Calculated properties

At the PBEsol on HSE06 geometries level, O on P's site in zinc-blende InP (F-43m) (charge 0, spin 1/2, about Td symmetry, nucleus: P with 4 In at 2.55 to 2.58 Å, 4.09 Å from the atom with the most spin, mean of 12 alike) (remark: the isotropic part lacks core polarization; in a test radical the isotropic part was over 25% off the all-electron value) shows an A<sub>iso</sub>(³¹P) of 39.8 MHz and a ³¹P anisotropic hyperfine coupling constant b (A∥ = a + 2b) of 5.70 MHz. According to DD-PBE0 on HSE06 geometries, P<sub>Si</sub> in orthorhombic disilicon dinitride oxide (Cmc2<sub>1</sub>) (charge -2, spin 1/2, about C1 symmetry, nucleus: P with 1 O at 1.63 Å and 1 N at 1.76 Å, part of the defect and with the most spin) (remark: this charge is never the stable one; the isotropic part lacks core polarization) has an A<sub>iso</sub>(³¹P) of 295 MHz and a ³¹P anisotropic hyperfine coupling constant b (A∥ = a + 2b) of 305 MHz.